Relaxed structures from a DFT study of Pb at the Σ5 (210)[001] symmetric tilt grain boundary in bcc Mo

They can include metastable forms and reference structures, such as a clean host or a free molecule. Learned potentials proposed many of the starting structures, and made any amorphous part.

A slab (Mo145Pb), relaxed in r2SCAN with the first 21 atoms held:
146
Lattice="12.6031 0 0 0 7.0453 0 0 0 38.36" pbc="T T F"
Mo 2.376 6.385 17.696
Mo 5.518 6.445 17.735
Mo 8.611 6.407 17.716
Mo 11.773 6.369 17.674
Mo 0.765 4.234 18.107
Mo 3.894 4.19 18.112
Mo 7.087 4.167 18.13
Mo 10.257 4.192 18.113
Mo 11.947 1.785 18.876
Mo 1.913 1.766 19.008
Mo 9.458 1.677 19.153
Mo 4.397 1.759 19.28
Mo 6.964 1.787 19.431
Mo 2.398 4.194 20.187
Mo 5.528 4.236 20.19
Mo 8.638 4.195 20.188
Mo 11.805 4.174 20.171
Mo 0.776 6.447 20.563
Mo 3.915 6.391 20.597
Mo 7.118 6.372 20.633
Mo 10.282 6.41 20.575
Pb 8.681 5.105 5.985
Mo 5.528 4.869 6.502
Mo 7.031 2.811 7.121
Mo 10.175 2.759 7.144
Mo 3.971 2.869 7.114
Mo 0.777 2.695 7.151
Mo 8.646 0.721 7.673
Mo 2.332 0.773 7.725
Mo 5.469 0.811 7.715
Mo 11.813 0.779 7.7
Mo 3.93 5.644 8.329
Mo 0.791 5.738 8.424
Mo 7.01 5.656 8.382
Mo 10.248 5.703 8.389
Mo 8.654 3.549 9.046
Mo 11.802 3.543 9.032
Mo 2.34 3.555 9.045
Mo 5.489 3.533 9.126
Mo 0.76 1.42 9.802
Mo 3.908 1.415 9.782
Mo 7.076 1.409 9.788
Mo 10.225 1.412 9.782
Mo 2.334 6.348 10.472
Mo 8.655 6.35 10.487
Mo 11.809 6.349 10.462
Mo 5.486 6.35 10.491
Mo 0.766 4.237 11.18
Mo 3.912 4.246 11.199
Mo 7.071 4.248 11.213
Mo 10.223 4.239 11.175
Mo 2.346 2.134 11.895
Mo 5.499 2.128 11.914
Mo 8.64 2.137 11.887
Mo 11.791 2.127 11.888
Mo 0.771 0.016 12.586
Mo 3.925 0.023 12.612
Mo 7.069 0.023 12.629
Mo 10.209 0.013 12.585
Mo 2.347 4.963 13.31
Mo 5.498 4.957 13.32
Mo 8.639 4.954 13.316
Mo 11.792 4.966 13.29
Mo 0.769 2.856 13.965
Mo 3.922 2.855 14.005
Mo 7.07 2.85 14.028
Mo 10.213 2.852 13.978
Mo 2.352 0.713 14.71
Mo 5.497 0.712 14.735
Mo 8.634 0.71 14.72
Mo 11.792 0.713 14.701
Mo 0.769 5.673 15.416
Mo 3.923 5.681 15.448
Mo 10.214 5.675 15.426
Mo 7.067 5.687 15.473
Mo 5.488 3.548 16.104
Mo 8.659 3.547 16.1
Mo 2.325 3.552 16.083
Mo 11.807 3.55 16.068
Mo 0.765 1.404 16.67
Mo 10.237 1.411 16.701
Mo 3.877 1.42 16.773
Mo 7.081 1.435 16.868
Mo 11.807 1.435 21.444
Mo 2.417 1.422 21.523
Mo 5.528 1.409 21.633
Mo 8.655 1.415 21.605
Mo 0.802 3.542 22.181
Mo 7.088 3.549 22.226
Mo 3.967 3.557 22.212
Mo 10.234 3.552 22.196
Mo 11.829 5.687 22.835
Mo 2.368 5.682 22.859
Mo 5.521 5.677 22.888
Mo 8.68 5.678 22.877
Mo 0.795 0.711 23.564
Mo 3.939 0.712 23.582
Mo 7.102 0.714 23.604
Mo 10.263 0.71 23.569
Mo 2.369 2.856 24.297
Mo 5.522 2.864 24.341
Mo 8.679 2.86 24.326
Mo 11.828 2.855 24.279
Mo 0.795 4.948 24.959
Mo 3.942 4.964 24.992
Mo 7.101 4.963 24.993
Mo 10.257 4.959 24.982
Mo 2.364 0.029 25.695
Mo 5.521 0.027 25.722
Mo 8.682 0.025 25.714
Mo 11.832 0.03 25.68
Mo 0.796 2.135 26.387
Mo 3.942 2.124 26.401
Mo 7.101 2.133 26.417
Mo 10.257 2.123 26.395
Mo 2.371 4.255 27.1
Mo 5.529 4.255 27.125
Mo 8.672 4.254 27.118
Mo 11.826 4.253 27.092
Mo 0.796 6.348 27.771
Mo 7.1 6.346 27.824
Mo 3.957 6.352 27.829
Mo 10.241 6.351 27.822
Mo 2.375 1.409 28.536
Mo 5.535 1.426 28.535
Mo 8.666 1.425 28.53
Mo 11.822 1.408 28.531
Mo 0.798 3.533 29.183
Mo 3.95 3.528 29.197
Mo 10.248 3.527 29.192
Mo 7.1 3.57 29.246
Mo 2.378 5.657 29.972
Mo 5.527 5.7 29.957
Mo 8.673 5.699 29.953
Mo 11.82 5.655 29.968
Mo 0.797 0.771 30.572
Mo 3.967 0.805 30.61
Mo 7.099 0.768 30.575
Mo 10.231 0.804 30.605
Mo 5.474 2.874 31.192
Mo 8.726 2.873 31.19
Mo 2.351 2.885 31.272
Mo 11.846 2.883 31.269
Mo 3.909 4.894 31.801
Mo 10.29 4.894 31.797
Mo 0.795 4.778 31.854
